| Formula | Space group | System | Theory | Result |
|---|---|---|---|---|
| BaIrGe | P4/nmm | -3% biaxial strain in the (001) plane | r2SCAN | volume per atom 28.5 Å^3/atom |
| InScCu₂O₂Te₂ | P4mm | at 15 GPa | HSE06 | volume per atom 15.2 Å^3/atom |
| Ga4CO4 | I-4 | +1% uniaxial strain along [110] | TASK | calculated lowest direct bandgap 3.572 eV |
| Zr₂TiS₆ | C2/m | - | r2SCAN+rVV10 | heat of formation -1.77 eV/atom |